Computed values

| Compound | Space group | Case | Functional | Result |
|---|---|---|---|---|
| orthorhombic Mn$_{5}$Ge | Cmmm, orthorhombic | - | PBEsol+DMFT at 600 K with a fixed double counting | minimum of the magnetic-ion character at the VBM and at the CBM (DMFT, 0 if gapless or if the gap is set by a wide band) 0.00 % |
| cubic PdGa$_{2}$ | Fm$\bar{3}$m, cubic | - | the relaxation of a second structure type (r2SCAN) | change in DFT band gap on going to the rutile structure 0.00 eV; (V$_{rutile}$ − V$_{initial}$)/V$_{initial}$ 16.3 % |
| antiperovskite Ca$_{3}$SbN | - | - | derived from diffusion Monte Carlo on cohesion (with LDA's fixed nodes) and from the RPA on formation and cohesion (on r2SCAN's orbitals) | cohesive energy missed by the RPA 0.16 eV per atom |
| cubic Sr$_{2}$ZnMoO$_{6}$ | - | spin-paired calculation | r2SCAN | computed direct gap E$_{g}$^dir 2.67 eV |
| zircon-type ScAsO4 | I41/amd | (100) surface | r2SCAN | specific surface energy 0.7 J/m^2 |
| LiFeSiO4 | Pc | - | r2SCAN+U | largest atom-resolved magnetic moment 3.82 μB; saturation magnetization 0.00 T; magnetic energy difference ΔE = E$_{other}$ − E$_{FM}$ (lowest-energy other order) -7 meV per magnetic atom |
| tetragonal CuBe$_{2}$GaS$_{4}$ | I$\bar{4}$2m, tetragonal | - | HSE06 | computed direct gap E$_{g}$^dir 3.57 eV |
| tetragonal Cr$_{3}$PdN | P$\bar{4}$m2, tetragonal | spin-paired calculation | r2SCAN | D$_{calc}$ 8.32 g cm⁻³; cohesion energy 3.89 eV per atom; N(E$_{F}$) 1.116 per eV per atom |